Calculated properties

r2SCAN, for the best-conducting or the mean polarisation gives AgS2 in Pnnm an energy of the lowest plasmon for the best-conducting or the mean polarisation of 2.18 eV.